Calculated properties

Within PBEsol, VNb2TaN4 [No. 25] (remark: without LO-TO splitting) is found to have a top zone-centre optical mode of 660 cm-1. VS3 [No. 63] (lattice parameters set to NbS3 values) was studied in r2SCAN+D3(BJ), where its mean nearest-neighbour distance equals 2.195 Å and its average nearest-neighbor distance at the 8-coordinate V site equals 2.475 Å. Within HSE06, W4MgCaO10 [No. 38] is found to have a volume of 12.4 Å^3/atom. Within MS0, PdTl2F3Br [No. 38] (+2.25% shear, axes [001] and [100]) is found to have a calculated minimum direct energy gap of 1.922 eV. Cd2Nb2O7 [C2/m] was studied in r2SCAN, where its formation energy from the elements equals -2.37 eV/atom. Within PBEsol, Cd2BaLi2Ge2 [No. 166] (+2% uniaxial strain parallel to [1-100]) is found to have a mean transverse strain ε_trans of -0.491 %. Pt8Rh [No. 139] (-0.75% uniaxial strain parallel to [001]) was studied in vdW-DF-cx, where its density of states within about 0.2 eV of the Fermi energy equals 1.898 states/eV per atom. In3RbI4 [No. 65] was studied in AM05, where its G_Hill equals 5.79 GPa, its E_VRH equals 15.21 GPa, its isotropic Poisson ratio (VRH) equals 0.314, its longitudinal acoustic velocity (polycrystalline average) equals 2.197 km/s and its transverse sound velocity vt of the polycrystalline aggregate equals 1.145 km/s. C7H10O5 [No. 1] was studied in rVV10 (remark: doubtful), where its directional harmonic mean hole mass ⟨1/mh*⟩⁻¹ equals 5.190 m_e. Within HSE06, BaCs2F4 [No. 139] (lattice parameters set to Cs2SrF4 values) is found to have a calculated minimum direct energy gap of 7.272 eV. ordered Hf0.5Zr0.5Fe2 [No. 164] was studied in OFR2 (remark: doubtful: it includes the strain energy of another functional's geometry), where its formation energy from the elements equals -0.26 eV/atom. Within PBEsol, Ni3In4Sn [P4mm] is found to have a formation energy from the elements of -0.10 eV/atom.